First-principles data

Within PBE+D3(BJ), a 2D form of Bi₂Te₃ (R3̄m) (1L nanosheet) is found to have an electron affinity of 4.3 eV. Experiment gives Bi2Te3 (R-3m) an electron affinity of 5.2 eV.

Within r2SCAN, LaAu₂Si₂ (I4/mmm) (-1% biaxial strain in the (001) plane) is found to have a D(E) averaged from about 0.4 eV below to about 0.4 eV above EF of 0.243 states/eV per atom.

Cd3Ga2GeO8 (Cm) was studied in LDA, where its average volume per atom equals 12 A^3/atom.

The (100) surface of In₃Ga₂AlP₆ (C2) (film 6.0 angstroms in thickness) was studied in PBEsol, where its calculated Eg equals 0.7 eV.

Within PBE, ZrInN₂ (P4/mmm) is found to have a D(E) averaged from about 0.4 eV below to about 0.4 eV above EF of 0.299 states/eV per atom and an energy relative to the composition-weighted average of InN and ZrN in their Fm3̄m forms of 170.2 meV per atom.

A neutral aluminum-site vacancy (VAl) (site 2 of 3) in ordered Ga₀.₅Al₁.₅O₃ (Cm) (30-site supercell, all Δμ = 0 relative to the elemental phases) was studied in r2SCAN (remark: doubtful: it includes the strain energy of another functional's geometry), where its formation energy equals 13.2 eV.

The (010) surface of PtPdSi (C2/m) (film 5.9 angstroms in thickness) was studied in PBE, where its D(E) averaged from about 0.2 eV below to about 0.2 eV above EF equals 0.337 states/eV per atom.

An arsenic atom occupying a germanium lattice site (AsGe) in WSiGe (Pmmn) (sublattice concentration 1/8) was studied in r2SCAN, where its D(E) averaged from about 0.4 eV below to about 0.4 eV above EF equals 0.192 states/eV per atom.

Within PBEsol, the (101̄0) surface of HfTa₂C₃ (P3̄m1) (film 5.5 angstroms in thickness) is found to have a D(E) averaged from about 0.2 eV below to about 0.2 eV above EF of 0.538 states/eV per atom.

Within HSE06@PBE, the (001) surface of β-GaAlO3 (C2/m) (11.2 Å film) is found to have an ionization energy of 8.4 eV.

A gallium atom occupying a zinc lattice site (GaZn) (site 2 of 4) in Mg₂Zn₄S₃Se₃ (P3m1) (sublattice concentration 1/12) was studied in PET-OMat-S (machine-learned potential), where its substitution energy E_sub equals 1.1 eV.

The (010) surface of Ga (Cmce) (3.9 Å film) was studied in PBE, where its average nearest-neighbor distance equals 2.700 angstrom, its extent of the slab's atomic coordinates along the surface normal equals 1.412 angstrom and its shortest interatomic distance equals 2.700 angstrom.

The (110) surface of coloradoite (HgTe) (film 13.8 angstroms in thickness) was studied in r2SCAN+D4 (remark: doubtful: it includes the strain energy of another functional's geometry), where its surface energy γ equals 0.2 J/m^2.

A scandium atom occupying a niobium lattice site (ScNb) in a sheet of NbWS₄ (sublattice concentration 1/6) was studied in PBE, where its D(E) averaged from about 0.4 eV below to about 0.4 eV above EF equals 0.419 states/eV per atom.

CdInAlO4 (R3m) was studied in PBE, where its bulk elastic modulus equals 151 GPa.

A 2D form of ZrSn₂Se₆ was studied in HSE03, where its electron affinity equals 5.5 eV.